Computed values

PET-OMAD-S (machine-learned potential) run on Sc10Sb5As3Se2 [Pm, no. 6] finished: E_form = -1.27 eV per atom
vdW-DF3-opt1 run on Sn3SSe5 [P31m] finished: CBM effective mass = 0.29 m_0
r2SCAN+SOC run on NbW4Mo5 [P4/mmm, no. 123] finished: volume = 16.0 A^3/atom
HSE06 run on Ag2Al2STe3 [C2, no. 5] finished: calculated bandgap = 2.13 eV